Computed values

Formula, Case, Theory, Remark, Energy change on moving La from the middle of the film to the given site (negative if favorable) [eV per La]
unsupported (101) nanosheet comprising 6 cationic layers of t-ZrO₂ (P42/nmc), "indexed with a = 3.6 Å, b = 3.6 Å, c = 5.2 Å, no adsorbates, La-doped in the second cation layer, 2 La on Zr sites and 1 O vacancy per 45 Å² cell", r2SCAN on r2SCAN+rVV10 geometries, the same calculation in r2SCAN+rVV10 missed its lab check; the doped film is only metastable; the doped film is only metastable with the dopants in the middle, -0.417
isolated slab with 6 metal-atom layers built from bulk P21/c HfO₂ in the (1̄11) orientation, "bare, doped with 1 La for Hf and 1 F for O per 44 Å² cell, dopants in the second cation layer", one-shot HSE06 on r2SCAN+rVV10 orbitals and geometries, the same calculation in r2SCAN+rVV10 missed its lab check, -0.211
"substrate-free Hf₀.₅Zr₀.₅O₂ film with a thickness of 6 cation layers, cut parallel to the (100) plane of the polar Pca21 crystal", "polar axis c, Hf and Zr in alternate planes, 1×2 cell, bare, doped with 1 La for Hf and 1 interstitial H per 51 Å² cell, dopants in the second cation layer at the face with the lower vacuum level before doping", LDA on r2SCAN+rVV10 geometries, the same calculation in r2SCAN+rVV10 missed its lab check; includes a move of the H to the surface, -0.929